First-principles data

an adatom of Si on free-standing monolayer 1T-HfS2 was studied in r2SCAN+rVV10 (remark: depends on the cell's size; not checked against measurements), where its binding energy of the free neutral atom to the sheet (positive if bound) equals 2.35 eV. Cl/2H-MoS2 (adatom on a free-standing monolayer, ε_xx = ε_yy = +4%) was studied in HSE06 (remark: not checked against measurements), where its binding energy of the free neutral atom to the sheet (positive if bound) equals 0.57 eV. an adatom of F on free-standing monolayer WSe2 (2H) under 4% biaxial tension was studied in r2SCAN+rVV10 (remark: not checked against measurements), where its binding energy of the free neutral atom to the sheet (positive if bound) equals 1.58 eV. Ni/2H-WS2 (adatom on a free-standing monolayer, ε_xx = ε_yy = +2%) was studied in r2SCAN+rVV10 (remark: not checked against measurements), where its binding energy of the free neutral atom to the sheet (positive if bound) equals 3.07 eV. an adatom of Sn on free-standing monolayer 1T-PtSe2 was studied in HSE06 (remark: depends on the cell's size; not checked against measurements), where its binding energy of the free neutral atom to the sheet (positive if bound) equals 1.87 eV. Within rev-vdW-DF2, tin adatom on free-standing single-layer phosphorene (remark: not checked against measurements) is found to have a binding energy of the free neutral atom to the sheet (positive if bound) of 2.03 eV.